DFT-HSE06 gives LiHfZrN3 [C2/m] (remark: doubtful: it includes the strain energy of another functional's geometry) an energy of mixing from LiHf2N3 and LiZr2N3 in the P-3m1 structure of 1.196 meV/atom.